DFT results

- BaMgTe2 in Pnma: r2SCAN+rVV10 distance to the next valence band 0.00 eV
- Dy2 N3 Tm1 in P-3m1: DFT (r2SCAN) distance to the next valence band 0.00 eV